When HfZrO4 (space group Pmmn) (+1% uniaxial deformation along [100], cell otherwise fixed) is calculated with LDA (remark: doubtful), the m_h* (harmonic average over directions) is 1.769 mₑ.
We ran PBE on MgZnSe2 (space group P3m1) and found that its m_h* (harmonic average over directions) is 0.367 mₑ, its Hill shear modulus is 19.63 GPa, its modulus of elasticity (Hill average) is 52.05 GPa, its C11 is 77.51 GPa and its C12 is 38.30 GPa.
We ran LDA on a 2D sheet of TiPt2S2Se4 (+2% uniaxial strain along the shortest lattice vector, other dimensions fixed) and found that its m_h* (harmonic average over directions) is 0.354 mₑ.
When AlBN2 (space group P3m1) (+3% biaxial strain in the (0001) plane, other dimensions held) is calculated with GLLB-SC, the m_h* (harmonic average over directions) is 0.809 mₑ.
We ran r2SCAN+rVV10 on YScAl2N4 (space group Pmm2) (uniaxially strained by -1.5% along [100]) and found that its m_h* (harmonic average over directions) is 0.432 mₑ.
We ran TPSS on Li2TaAsO6 (space group R3) and found that its m_h* (harmonic average over directions) is 2.333 mₑ.
When SnSi4C5 (space group R3m) (uniaxially strained by +1.6% along [0001]) is calculated with PBE, the m_h* (harmonic average over directions) is 0.597 mₑ, the ΔE vs. the undeformed cell is 4.142 meV per atom and the uniaxial tensile stress (negative in compression) is 7.180 GPa.
We ran r2SCAN+D3(BJ) on laffittite (AgHgAsS3) and found that its m_h* (harmonic average over directions) is 0.902 mₑ.